HSE06 predicts that trigonal LiZr3Co3SnBi2 [P3m1, trigonal] has a theoretical least direct gap of 1.52 eV.